Task: estimate the DFT-r2SCAN result for the (112) surface of YPd2Si2 (I4/mmm).
Answer: surface energy γ 1.4 J m-2

Task: estimate the DFT-r2SCAN result for the (30-31) surface plane of kagome FeSn (P6/mmm).
Answer: surface energy γ 1.1 J m-2

Q: What does DFT-r2SCAN give for the (231) surface plane of Ni₄Al (I4/m)?
A: The surface energy γ is 2.3 J m-2.

Q: What does DFT-r2SCAN give for the (10-11) surface plane of MnBe₂Si (R3m)?
A: The surface energy γ is 1.5 J m-2.

Q: What does DFT-r2SCAN give for the (10-11) surface plane of Ca₂Fe₂Ni₁₅ (R-3m)?
A: The surface energy γ is 1.7 J m-2.

Q: What does DFT-r2SCAN give for the (211) surface plane of Zr₃Al₃N (Fd-3m)?
A: The surface energy γ is 1.8 J m-2.

Task: estimate the DFT-r2SCAN result for the (331) surface of Mg8Pt4B (Fd-3m).
Answer: surface energy γ 1.2 J m-2

Task: estimate the r²SCAN+U result for the (110) surface plane of inverse spinel MgFe₂O₄ (P4₁22).
Answer: surface energy γ 1.5 J m-2

Q: What does r²SCAN+rVV10 give for the (0001) surface plane of BiSiTe₃ (P-31m)?
A: The surface energy γ is 0.1 J m-2.

Task: estimate the r²SCAN+rVV10 result for the (01-18) surface plane of Bi₄SeS₅ (R-3m) (remark: perhaps lowered by a distortion).
Answer: surface energy γ 0.4 J m-2

Task: estimate the DFT-r2SCAN result for the (101) surface plane of LaIrCu (Imma).
Answer: surface energy γ 1.3 J m-2

Task: estimate the DFT-r2SCAN result for the (10-11) surface plane of Hf₃Ta₂Ge₃ (P6₃/mcm).
Answer: surface energy γ 2.2 J m-2

Q: What does DFT-r2SCAN give for the (0001) surface plane of Sc₈ZrN₆ (R-3)?
A: The surface energy γ is 1.6 J m-2.

Task: estimate the DFT-r2SCAN result for the (211) surface of TlCu3S3 (Pm-3n).
Answer: surface energy γ 0.3 J m-2

Task: estimate the DFT-r2SCAN result for the (10-11) surface of Ba3MoN3 (R-3).
Answer: surface energy γ 0.6 J m-2

Q: What does r²SCAN+rVV10 give for the (111) surface plane of LiCe₃S₆ (Cmc2₁)?
A: The surface energy γ is 0.7 J m-2.

Q: What does r²SCAN+rVV10 give for the (210) surface plane of RhTe₇Se₃₂ (P1) (remark: perhaps lowered by a distortion)?
A: The surface energy γ is 0.2 J m-2.

Q: What does DFT-r2SCAN give for the (10-2) surface plane of Bi₃Nb₁₂WO₃₆ (P1) (remark: may be polar)?
A: The surface energy γ is 0.8 J m-2.

Task: estimate the RPBE result for the (012) surface plane of Ni₃IrSi₄ (P2₁/m) (nonmagnetic calculation).
Answer: surface energy γ 1.4 J m-2

Q: What does DFT-r2SCAN give for the (110) surface plane of LiGaS₂ (Pna2₁) (remark: may be polar)?
A: The surface energy γ is 0.6 J m-2.

Task: estimate the DFT-r2SCAN result for the (0001) surface plane of Li₂Cu₃Ga (R-3m).
Answer: surface energy γ 1.2 J m-2

Q: What does DFT-PBEsol give for the (10-1) surface plane of NiRhSb₆ (C2/m) (nonmagnetic calculation)?
A: The surface energy γ is 0.7 J m-2.

Q: What does DFT-r2SCAN give for the (105) surface of La3Rh4Ge4 (Immm)?
A: The surface energy γ is 1.2 J m-2.

Q: What does r²SCAN+rVV10 give for the (100) surface of Ca4Ti4O11 (P1)?
A: The surface energy γ is 1.3 J m-2.

Q: What does DFT-r2SCAN give for the (11-23) surface plane of Tb₂FeCo₃ (R-3m)?
A: The surface energy γ is 1.6 J m-2.

Task: estimate the DFT-r2SCAN result for the (21-31) surface of BaMg2Au3 (P6/mmm).
Answer: surface energy γ 0.7 J m-2

Task: estimate the DFT-r2SCAN result for the (321) surface plane of Y₂CdIn (Fm-3m).
Answer: surface energy γ 1.1 J m-2

Task: estimate the DFT-r2SCAN result for the (102) surface plane of Ta₁₁Al₄ (P2/m).
Answer: surface energy γ 2.6 J m-2

Q: What does DFT-r2SCAN give for the (001) surface plane of LiNbWO₆ (P-42₁m)?
A: The surface energy γ is 0.3 J m-2.

Q: What does DFT-r2SCAN give for the (221) surface of Hf5ZrN3 (C2/m)?
A: The surface energy γ is 2.2 J m-2.

Q: What does DFT-r2SCAN give for the (001) surface of K3VO4 (I-42m) (remark: perhaps lowered by a distortion)?
A: The surface energy γ is 0.3 J m-2.

Q: What does DFT-r2SCAN give for the (01-15) surface plane of Sm₂Rh₃Zn (R-3m)?
A: The surface energy γ is 1.6 J m-2.